Formula & Symmetry & System & Theory & Remark & Result \\
\hline
ScCuSnSe2Te & Cmcm & - & PBEsol & - & DOS near E$_{F}$ (about ±0.4 eV) 0.141 states/eV per atom \\
PtNi$_{3}$O$_{6}$ & R3 & neutral point defect $\mathrm{Pt_{Ni}}$ (site 1 of 3), periodic cell with 40 atoms & r2SCAN+rVV10 & - & total magnetization of the cell 0.000 Bohr magnetons; largest local magnetic moment (spin contribution) 1.606 Bohr magnetons \\
Ta$_{2}$CuAl$_{5}$ & P4/mmm & neutral point defect $\mathrm{Cu_{Ta}}$ (next to 8 Al and 4 Cu), 32-atom cell, μ$_{i}$ = μ$_{i}$(pure element) & r²SCAN & - & energy of formation 0.44 eV \\
SrPdAl3 & I4mm & (100) surface, 6.5 Å film & optB88-vdW & - & calculated E$_{gap}$ 0.00 eV \\
V2SeS & Pmc21 & - & SCAN & - & reflectance at 589 nm 48.55 %; index of refraction at 589 nm 3.360; extinction coefficient k at 589 nm 2.667; index of refraction at 193 nm 2.029; extinction coefficient k at 193 nm 2.247 \\
BaMgAu$_{2}$ & R-3m & - & BEEF-vdW & doubtful: it includes the strain energy of another functional's geometry & ΔH$_{f}$ -0.66 eV atom⁻¹ \\
ZrPd$_{3}$ & I4/mmm & neutral point defect $\mathrm{Zr_{Pd}}$ (site 2 of 2), periodic cell with 32 atoms & LDA & - & DOS near E$_{F}$ (about ±0.4 eV) 0.456 states/eV per atom \\
Y$_{5}$Ir$_{2}$ & C2/c & (001) slab, film thickness 7.1 Å & LDA & doubtful: it includes the strain energy of another functional's geometry & γ$_{surf}$ 1.48 J m⁻² \\